Calculations on H16AsP3F4 [Cm] with r2SCAN+D3(BJ)-ATM yield an electron effective mass of 0.63 electron masses.